Simulation summary

Mn diffusion along the Σ11 (113)[1-10] symmetric tilt grain boundary in fcc Ir / DFT-PBEsol (remark: the same calculation in r2SCAN missed its lab check) / Mn_Ir–V_Ir pair migration barrier along [1$\bar{1}$0]: 1.19 eV / Mn_Ir–V_Ir pair migration barrier along [33$\bar{2}$]: 2.56 eV